Formula	System	Theory	Remark	Energy (enthalpy) relative to AbBcA BaCcB stacking [meV per unit cell]	Interlayer spacing between the facing atomic planes [Å]
a bilayer of α-In2Se3 (fourfold side up) on α-In2Se3 (fourfold side down) in AbBcA AcBbA stacking	under a vertical pressure of 1 GPa, sites lettered from the bottom, anions in capitals	DFT-LDA	not checked against measurements; a layer's own planes slip at some shifts, so it may keep its form only by symmetry	177.47	3.515